1. YNi$_{2}$Si$_{2}$ (I4/mmm), indium-for-silicon substitution, 1 in 10: PW91 (remark: doubtful: it includes the strain energy of another functional's geometry) substitution energy 1.9 eV
2. 9R-ZnS (R3m), (11-20) surface, 3.8 Å film: GGA-PBE mean distance to the nearest neighbour 2.265 Å, distance between the film's outermost nuclei 2.248 Å, shortest distance between two atoms 2.263 Å
3. Fe$_{3}$Ni (Fm$\bar{3}$m): GGA-PBEsol lattice constant a 5.620 Å, density 8.463 g/cm³, mean distance to the nearest neighbour 2.434 Å, shortest distance between two atoms 2.434 Å
4. MgCdZn$_{2}$S$_{4}$ (P3m1), under +1.5% of biaxial strain in the (0001) plane: HSE06@PBE calculated widest gap near the Fermi level 2.737 eV, calculated gap between filled and empty levels 2.737 eV
5. BaNa2S2 (P-3m1), neutral Na vacancy, 30-atom cell: GGA-PBEsol mean outward shift of the defect site's first shell of neighbours 0.150 Å, largest shift of a host atom 0.264 Å
6. TiNbGe2Si2 (C2), (100) surface, 4.3 Å film: GGA-PBE (remark: doubtful: the k-mesh, or the interpolation on it, may be too coarse) density of states within about 0.2 eV of the Fermi level 0.516 states/eV per atom
7. Al3P2As (Imm2), (010) surface, 11.8 Å film: WC (remark: doubtful: it includes the strain energy of another functional's geometry) surface energy 1.0 J/m2
8. PdCrSb$_{2}$, film with its surfaces parallel to the (10$\bar{1}$0) planes, about 7 Å thick, with P for the outermost Sb: AM05 calculated band gap 0.0 eV
9. Zn$_{2}$Al$_{3}$, film with its surfaces parallel to the (010) planes, about 14 Å thick ({110} on the underlying cubic axes): GGA-PBEsol work function 4.1 eV
10. BaSrZrTiO$_{6}$ (Pmmm): GGA-PBEsol electron effective mass 0.59 m_e
11. α-quartz-type beryllium fluoride(0001), 8.8 Å film: PBE+D3 calculated band gap 7.2 eV
12. Ni3Cl5Br (Cm): vdW-DF2 calculated band gap 0.9 eV